Calculated properties

We ran transition-state theory on r2SCAN+rVV10 on AsH3 adsorbed on dehydrated surface of amorphous SiO2 bearing strained, exposed Si centers and 1.4 free OH groups per square nanometer (surface cell area 1.45 nm²) (remark: not checked against measurements; one patch of a glass that a learned potential made; the slab has a lower form) and found that its activation energy of non-dissociative desorption at 250 °C (Arrhenius) is 0.28 eV, its log10 of the pre-exponential factor for molecular desorption in s⁻¹ at 250 °C is 15.1, its log10 of the molecular desorption rate constant in s⁻¹ at 150 °C is 11.8, its log10 of the molecular desorption rate constant in s⁻¹ at 250 °C is 12.5, its log10 of the molecular desorption rate constant in s⁻¹ at 350 °C is 12.9 and its log10 of the molecular desorption rate constant in s⁻¹ at 450 °C is 13.1.

We ran transition-state theory on rev-vdW-DF2//r2SCAN+rVV10 on (tert-butyl)phosphine adsorbed on a-Al2O3 with a surface OH coverage of 7.2 per nm² (surface cell area 1.11 nm²) (remark: not checked against measurements; one patch of a glass that a learned potential made; the slab has a lower form) and found that its activation energy of non-dissociative desorption at 250 °C (Arrhenius) is 0.73 eV, its log10 of the molecular desorption rate constant in s⁻¹ at 150 °C is 8.4, its log10 of the molecular desorption rate constant in s⁻¹ at 250 °C is 10.1, its log10 of the molecular desorption rate constant in s⁻¹ at 350 °C is 11.2 and its log10 of the molecular desorption rate constant in s⁻¹ at 450 °C is 12.0.

When bis(cyclopentadienyl)dimethylhafnium adsorbed on a full inhibitor layer of aniline (bound by aniline → C6H6N* + ½ H2; 2.0 per nm²), less one molecule per cell, on bare W(110) (1.48 nm² cell) is calculated with transition-state theory on rev-vdW-DF2//r2SCAN+rVV10 (remark: not checked against measurements; with estimated vibrations), the activation energy of non-dissociative desorption at 250 °C (Arrhenius) is 1.68 eV, the log10 of the molecular desorption rate constant in s⁻¹ at 150 °C is 0.3, the log10 of the molecular desorption rate constant in s⁻¹ at 250 °C is 4.1 and the log10 of the molecular desorption rate constant in s⁻¹ at 350 °C is 6.7.

We ran transition-state theory on rev-vdW-DF2//r2SCAN+rVV10 on HfCl4 adsorbed on a full inhibitor layer of hexafluoroacetylacetone (enol) (bound by Hhfac + NH2* → C5HO2F6* + NH3; 1.7 per nm²), less one molecule per cell, on amorphous Si3N4 with surface densities of 4.3 NH2 and 4.3 NH per nm² (surface cell area 1.16 nm²) (remark: not checked against measurements; one patch of a glass that a learned potential made; the slab has a lower form; with estimated vibrations) and found that its activation energy of non-dissociative desorption at 250 °C (Arrhenius) is 1.49 eV, its log10 of the molecular desorption rate constant in s⁻¹ at 150 °C is -0.3, its log10 of the molecular desorption rate constant in s⁻¹ at 250 °C is 3.1 and its log10 of the molecular desorption rate constant in s⁻¹ at 350 °C is 5.4.

When (cyclopentadienyl)tris(dimethylamido)hafnium adsorbed on a full inhibitor layer of trichloro(propyl)silane (bound by Si(nPr)Cl3 + H* → SiC3H7Cl2* + HCl; 2.5 per nm²), less one molecule per cell, on a-HfO2 with a surface OH coverage of 6.7 per nm² (surface cell area 1.19 nm²) is calculated with transition-state theory on r2SCAN+rVV10 (remark: not checked against measurements; one patch of a glass that a learned potential made; with estimated vibrations), the activation energy of non-dissociative desorption at 250 °C (Arrhenius) is 0.96 eV, the log10 of the pre-exponential factor for molecular desorption in s⁻¹ at 250 °C is 19.1, the log10 of the molecular desorption rate constant in s⁻¹ at 150 °C is 7.6, the log10 of the molecular desorption rate constant in s⁻¹ at 250 °C is 9.8 and the log10 of the molecular desorption rate constant in s⁻¹ at 350 °C is 11.3.

We ran transition-state theory on r2SCAN+rVV10 on bis(ethylcyclopentadienyl)ruthenium adsorbed on a full inhibitor layer of isopropanol (bound by iPrOH → C3H7O* + ½ H2; 3.8 per nm²), less one molecule per cell, on clean ruthenium (0001) surface (surface cell area 1.57 nm²) (remark: not checked against measurements; with estimated vibrations) and found that its activation energy of non-dissociative desorption at 250 °C (Arrhenius) is 1.16 eV, its log10 of the pre-exponential factor for molecular desorption in s⁻¹ at 250 °C is 18.5, its log10 of the molecular desorption rate constant in s⁻¹ at 150 °C is 4.6, its log10 of the molecular desorption rate constant in s⁻¹ at 250 °C is 7.3 and its log10 of the molecular desorption rate constant in s⁻¹ at 350 °C is 9.1.

We ran transition-state theory on rev-vdW-DF2//r2SCAN+rVV10 on bis(2,4-dimethylpentadienyl)ruthenium adsorbed on amorphous TiO2 with 4.1 OH per nm² (1.46 nm² cell) (remark: not checked against measurements; one patch of a glass that a learned potential made) and found that its activation energy of non-dissociative desorption at 250 °C (Arrhenius) is 0.97 eV, its log10 of the molecular desorption rate constant in s⁻¹ at 150 °C is 6.1, its log10 of the molecular desorption rate constant in s⁻¹ at 250 °C is 8.4, its log10 of the molecular desorption rate constant in s⁻¹ at 350 °C is 9.8 and its log10 of the molecular desorption rate constant in s⁻¹ at 450 °C is 10.9.